First-principles data

## β-Si₃N₄(0001) with no adsorbed species, band of the antisymmetric C-H stretch of CH3 bonded to Si (the higher in wavenumber of 2 such; 2 modes per cell) at the reacting site after the step SiMe3(NMe2) → SiMe3* + NMe2*, 1.5 nm² cell
r2SCAN+rVV10 results
remark: not checked against measurements; the product may have lower forms
infrared intensity (per cell, field normal to the surface): 3.0 km/mol

## monoclinic zirconium dioxide, Nb_Zr–Sc_Zr pair, charge -1, spin 1/2, about C1 symmetry, nucleus: Nb with 7 O at 1.96 to 2.31 Å, part of the defect and with the most spin
HSE06 results
net spin on the atom (in its Voronoi cell): 0.768 electrons
net s spin on the atom (in its PAW sphere): 0.006 electrons
net p spin on the atom (in its PAW sphere): 0.007 electrons
net d spin on the atom (in its PAW sphere): 0.749 electrons

## Si at a subsurface interstitial site of the Al-terminated γ-phase TiAl(110) surface, indices of the four-atom cell, 1.5 Si atoms/nm², most stable site up to 2.15 Å deep
rev-vdW-DF2 results
remark: a whole plane shifted sideways, so it may depend on the slab's size; metastable, as a structure with a displaced host atom lies over 1 eV lower
vibrational frequency of Si in the fixed host (lowest of three modes): 336 cm⁻¹
vibrational frequency of Si in the fixed host (middle of three modes): 357 cm⁻¹
vibrational frequency of Si in the fixed host (highest of three modes): 456 cm⁻¹

## gas-phase dissociative electron attachment e⁻ + CoCp(PMe3) → Co(PMe3)⁻ (as loosely held pieces) + Cp
ωB97M-V//ωB97X-D3(BJ) results
remark: not checked against measurements
thermochemical threshold energy at 0 K: 3.69 eV

## low-cristobalite SiO₂(101) (single-silanol coverage: 4.9 nm⁻²), band of the umbrella of CH3 bonded to Si (3 modes per cell) at the reacting site before the step O-SiMe3* + SiCl4 → O-SiCl3* + SiMe3Cl (earlier: SiMe3(NMe2) binds at O-H and loses NMe2 as HNMe2), 1.6 nm² cell
HSE06-D3(BJ) results
remark: not checked against measurements
infrared intensity (per cell, field normal to the surface): 21 km/mol

## 1L NbOFCl (NbOI₂ prototype) with alternating Cl and F bridges and Cl-bridged metal dimers, in a form with no polar shift, on its own relaxed lattice
PBEsol results
remark: not checked against measurements
energy relative to the polar form: 11.43 meV per 8-atom cell

## clean rutile GeO₂(110), ordered monolayer of the alcohol C4H10O (R-OH → RO* + H*, R = butyl, H* on a surface anion), 4.2 molecules per nm², 3 per cell
optB88-vdW on rev-vdW-DF2 geometries results
remark: this kind of calculation missed its lab check; sensitive to the slab's thickness; such changes were mostly too negative; protons moved, so the layer isn't quite the equation's product
change in work function on coating (the step in the vacuum level, with no band bending): -2.23 eV

## bare GaN (10-10) substrate, O atom (in CHO2; bonded to C, and to Ga of the surface; one of 2 alike) of reacted HCOOH (split into CHO2 (on Ga) and H (on N)), coverage 1.01 per nm²
r2SCAN ΔSCF on r2SCAN+rVV10 geometries results
remark: its lab check passed, but had no case like this; other products may be lower
core-level O 1s binding energy (from the vacuum level of the adsorbate-free surface, calibrated to one measured line): 537.71 eV

## β-Mo₂N(001) surface reaction MoBr₄(ad) + H(ad) → MoBr₃(ad) + HBr(ad) (Mo/N termination)
harmonic transition-state theory on RPBE//rev-vdW-DF2 results
remark: the program warned about an electronic state; close to its periodic image, so may depend on the cell's size; a much lower path may exist; the path's real top is probably higher; probably too high; only an estimate, as no saddle converged; a reactant or product has no intact minimum
log10 of the forward rate constant in s⁻¹ (200 °C, per site at unit coverages): -15.3
log10 of the forward rate constant in s⁻¹ (300 °C, per site at unit coverages): -10.0
log10 of the forward rate constant in s⁻¹ (400 °C, per site at unit coverages): -6.2

## Aurivillius-phase SrBi2Ta2O9 [Cmc21], interstitial Ag, with the pure elements as reservoirs
rev-vdW-DF2 with HSE06 band edges results
remark: a lower state may be missing; not checked against measurements
formation energy with Fermi level in mid gap: 1.89 eV
most stable charge with Fermi level in mid gap: 1 e

## zinc-blende AlAs [F-43m], Ge on As's site, charge +1, 2 unpaired electrons, no free-carrier scattering, 1e20 defects/cm³
PBEsol (partly with r2SCAN force constants) + T-matrix and Boltzmann transport results
remark: the same calculation in r2SCAN missed its lab check on dopants that give free carriers; the defect's scattering is probably a little low; leaves out scattering by the defect's spin or reorientation; rough, as its electronic state depends on the k-points; sensitive to a small gap between the defect's levels
lattice thermal conductivity at 200 K: 45.1 W/(m K)
lattice thermal conductivity at 400 K: 26.1 W/(m K)
lattice thermal conductivity at 600 K: 18.4 W/(m K)

## zinc(II) selenide (ZnSe), Cl_Se–Hᵢ pair, charge 0, C2v symmetry, local vibrational mode: the 3rd highest of 4, a bend or wag of H across its bonds to Zn and Zn
r2SCAN results
harmonic wavenumber: 616 cm-1
harmonic wavenumber (64-site cell, one k-point): 616 cm-1
harmonic wavenumber (D in place of the defect's H): 440 cm-1

## zinc-blende ZnS, Mnᵢ diffusion, path: the lowest for long-range travel, charge +2
HSE06 results
remark: not checked against measurements
lowest principal value of the saddle's elastic dipole less the ground state's orientation average (positive if it expands the crystal): -2.0 eV
middle principal value of the saddle's elastic dipole less the ground state's orientation average (positive if it expands the crystal): 1.9 eV
highest principal value of the saddle's elastic dipole less the ground state's orientation average (positive if it expands the crystal): 1.9 eV

## IrF6 adsorbed on Ir(100)
optB88-vdW//rev-vdW-DF2 results
remark: the same calculation in rev-vdW-DF2 missed its lab check on binding energies
harmonic free energy of adsorption at 10 Pa (200 °C): -1.35 eV
harmonic free energy of adsorption at 10 Pa (300 °C): -1.10 eV
harmonic free energy of adsorption at 10 Pa (400 °C): -0.86 eV

## H_i defect in amorphous In-Si-Zn oxide, cation ratio In:Si:Zn = 3:1:2, 145-atom sample no. 3, Fermi level at the conduction band minimum, against ½H2
HSE06 (relaxed in HSE06) results
remark: a learned potential made the glass; not checked against measurements
formation energy at the most stable site (charge +1): -0.86 eV
formation energy at the most stable site (charge -1, counting only the hydride at -1): 0.17 eV
formation energy at the most stable site (charge -1, as a hydroxyl beside two trapped electrons): -0.35 eV

## ZrSSe/PtSe₂ heterobilayer (top/bottom) in AbC/BaC stacking, upper layer S-Zr-Se bottom to top, sites lettered from the bottom, anions in capitals, strained to a common lattice
LDA results
remark: not checked against measurements
energy relative to AbC AcB stacking: -22.56 meV per unit cell
interlayer spacing between the facing atomic planes: 2.859 Å
electrostatic potential step (vacuum above minus below): -57.5 mV
interlayer shear mode of rigid layers: 15.3 cm-1
interlayer breathing mode of rigid layers: 34.2 cm-1

## amorphous In-Zn oxide (In:Zn = 1:3), Zn atom (bonded to 4 O at 1.93 to 2.02 Å), defect-free, quenched sample 7
r2SCAN with semicore states results
remark: such values missed their lab check; a learned potential made the glass
quadrupole coupling C_Q of ⁶⁷Zn: 17.4 MHz

## aqueous Zr(OH)₃-OZr(OH)₃ + H₃PO₄ reaction (Zr–O cleavage, ZrO₂ cluster model), 3 further explicit waters, etchant at 1 mol/L, a path on which the metal first binds the new group
PBE0-D3(BJ)/SMD//B3LYP-D4 results
remark: this method missed its lab check; the change with temperature is unreliable; the metal has fewer neighbors than in many solids, so may react far more easily than its film; the metal may hold too few waters; ωB97M-V's barriers on metals are below measured ones; forms with a further bridge, which can be much lower, were left out
log10 of the Eyring rate per bond in s⁻¹ (80 °C, 1 mol/L of etchant): 5.2
log10 of the Eyring rate per bond in s⁻¹ (160 °C, 1 mol/L of etchant): 6.7

## otherwise H-terminated Si(001)-2×1, band of the O-H stretch of OH bonded to Si (one mode per cell) at the reacting site after the step H2O(g) → OH* + H* (at the two atoms of one dimer (bare Si and bare Ge)), 2.4 nm² cell
r2SCAN+rVV10 results
remark: not checked against measurements; the product may have lower forms
infrared intensity (per cell, field normal to the surface): 7.3 km/mol

## the reaction Rh(hfac)(CO)2* → Rh(CO)2* + hfac* on Rh(111) precovered with 11.4 Al per nm², 1.57 nm² cell, hfac: hexafluoroacetylacetonate
harmonic transition-state theory on optB88-vdW//rev-vdW-DF2 results
remark: the same calculation in rev-vdW-DF2 missed its lab check on clean surfaces' barriers; the surface itself rearranges; it may split as it lands; the layer has a lower arrangement that the search missed; the search may have missed a lower arrangement of the layer; may be too fast, as any rise to the separated fragments isn't counted
log10 of the forward rate constant in s⁻¹ (200 °C): 7.2
log10 of the forward rate constant in s⁻¹ (300 °C): 8.2
log10 of the forward rate constant in s⁻¹ (400 °C): 8.9

## hydroxylated m-HfO₂(001) with 7.6 bridging OH per nm², reaction O-H* + O-GaMe2* → (O)2GaMe* + CH4 (later ligand exchange; following O-H* + GaMe3 → O-GaMe2* + CH4; the grafted Ga is bonded to two O of the surface), 1.06 nm² cell
transition-state theory on RPBE//r2SCAN+rVV10 results
remark: r2SCAN+rVV10 missed its lab check on barriers; may be largely strain
log10 of the rate constant of crossing the barrier in s⁻¹ (100 °C): -6.2
log10 of the rate constant of crossing the barrier in s⁻¹ (200 °C): -2.3
log10 of the rate constant of crossing the barrier in s⁻¹ (300 °C): 0.2
log10 of the rate constant of crossing the barrier in s⁻¹ (400 °C): 2.0

## wurtzite GaN co-doped with Mg (16.7% of cation sites) and Ti (16.7% of cation sites), (0001) film at 0% biaxial strain, one quasi-random Ga32Mg8Ti8N48 cell, uniform polarization reversal through the layered hexagonal structure
HSE06 on r2SCAN+rVV10 geometries results
remark: not checked against measurements
switching barrier: 382.3 meV per formula unit

## a 2-atom Re cluster on bare AlN(10-10), lowest flat-lying form
r2SCAN+rVV10 results
shortest Re-Re distance within the cluster: 2.19 Å
shortest distance to a surface N atom: 2.01 Å
net Bader charge on the cluster: -0.33 e
net Hirshfeld spin moment on the cluster: 1.9 μB
adhesion energy against the free cluster frozen in this shape (positive if bound): 5.90 eV

## h-BN [P63/mmc], Be on B's site next to Be on B's site, at the measured lattice, charge 0, spin 1, about C1 symmetry, nucleus: N with 2 B at 1.46 to 1.47 Å and 1 Be at 1.65 Å, 2.71 Å from the atom with the most spin
HSE06 results
principal ¹⁴N hyperfine value (smallest in size): -4.38 MHz
principal ¹⁴N hyperfine value (middle in size): -4.56 MHz
principal ¹⁴N hyperfine value (largest in size): 40.1 MHz
core-polarization part of the isotropic ¹⁴N hyperfine coupling: -14.7 MHz

## monoclinic gallium(III) oxide, S_O–v_Ga pair, charge 0, spin 1/2, on the Ga site with 4 O at a mean 1.84 Å and the O site with 3 Ga at a mean 1.87 Å, about C1 symmetry, nucleus: O with 3 Ga at 1.83 to 1.99 Å, 3.14 Å from the atom with the most spin
DD-PBE0 on HSE06 geometries results
remark: a lower, rearranged state exists
isotropic ¹⁷O hyperfine coupling a: -4.85 MHz
axial ¹⁷O hyperfine coupling b (A∥ = a + 2b): -3.77 MHz
quadrupole coupling eQVzz/h of ¹⁷O: 5.21 MHz
net spin on the atom (in its Voronoi cell): 0.022 electrons

## Cd1 Mg3 Te4 [P-43m, No. 215], Mn_Mg defect, an ordered alloy
HSE06 results
remark: this method missed its lab check
only stable charge: 0.00 e

## low-density amorphous InGaZnO₄ (5.53 g/cm³), O atom (bonded to 1 In and 2 Ga; 3.87 Å from the defect) at an O vacancy holding one H (charge -1; as H on metal; the missing O was bonded to 3 In and 1 Zn; nearest metals Zn at 2.1 Å, In at 2.3 Å, In at 2.5 Å, In at 2.5 Å and In at 2.8 Å)
HSE06 on r2SCAN geometries results
remark: such values missed their lab check; a learned potential made the glass; it may ionize in a larger cell; metals trap two of the electrons, and in HSE06 such forms are almost never as stable as charge +1
quadrupole coupling C_Q of ¹⁷O: 5.79 MHz

## solid Cr(C8H11N)(CO)3 (C8H11N has SMILES CN(C)c1ccccc1), molecular crystal, space group P-1, 4 formula units per primitive cell
rev-vdW-DF2 results
remark: this method missed its lab check on differences between like compounds; melting and decomposition are ignored; this method overstates metal-organics' vapor pressures, on average over tenfold; this functional's sublimation energies depend on the pseudopotentials
log10 of the vapor pressure in Pa (25 °C): -4.1
log10 of the vapor pressure in Pa (100 °C): 0.0
log10 of the vapor pressure in Pa (150 °C): 1.9
log10 of the vapor pressure in Pa (200 °C): 3.4
sublimation temperature at a vapor pressure of 1 Torr: 430 K

## amorphous In-Ga oxide (In:Ga = 1:5), O atom (neighbours Ga at 1.85 Å (which has 3 O), Ga at 1.92 Å (4 O), Ga at 2.05 Å (5 O); 2.36 Å from the defect) at an O vacancy holding one H (charge +1; as H on metal; the missing O was bonded to 3 Ga; nearest metals Ga at 1.7 Å, Ga at 2.1 Å, Ga at 2.2 Å, Ga at 3.4 Å and Ga at 3.6 Å)
r2SCAN results
remark: not checked against measurements; a learned potential made the glass; the structure isn't a minimum in HSE06; without the cell's charged background, about 0.2 eV higher per unit of positive charge; with the core hole its sign may differ
initial-state O 1s binding-energy shift (relative to its element's mean in the defect-free film): 0.50 eV
initial-state O 1s binding-energy shift (relative to the same atom without the defect): 1.29 eV

## polar orthorhombic (Pca21) HfO2 with Gd on 12.5% of the cation sites and compensating vacancies on 3.12% of the O sites, (111) film at 0% biaxial strain, one quasi-random Hf28Gd4O62 cell, uniform polarization reversal with the polar and spacer layers swapping roles
r2SCAN+rVV10 results
remark: this method missed its lab check; real films switch at far lower fields
intrinsic coercive field from the path's steepest slope (forward): 9.9 MV/cm
intrinsic coercive field from the path's steepest slope (backward): 2.6 MV/cm

## Ni(CH₂CHCH₂)* → Ni* + CH₂CHCH₂* step on aluminum-terminated NiAl(100)
harmonic transition-state theory on r2SCAN+rVV10//rev-vdW-DF2 results
remark: the same calculation in rev-vdW-DF2 missed its lab check on barriers
log10 of the forward rate constant in s⁻¹ (200 °C): 1.5
log10 of the forward rate constant in s⁻¹ (300 °C): 3.5
log10 of the forward rate constant in s⁻¹ (400 °C): 4.9
log10 of the backward rate constant in s⁻¹ (300 °C, per site at unit coverages): 5.8

## 4H-silicon carbide, Ti_Si–Oᵢ pair, 4H polytype, charge -1, spin 1/2, on the quasi-cubic site of Si, about Cs symmetry, nucleus: Ti with 1 O at 1.95 Å and 4 C at 2.03 to 2.08 Å, part of the defect and with the most spin
HSE06 results
remark: transition-metal guests' couplings missed their lab check; this charge is never the stable one; sensitive to the k-mesh; rough, as it's sensitive to the k-mesh; the orbital term is left out, and may be large
axial ⁴⁷Ti hyperfine coupling b (A∥ = a + 2b): -10.5 MHz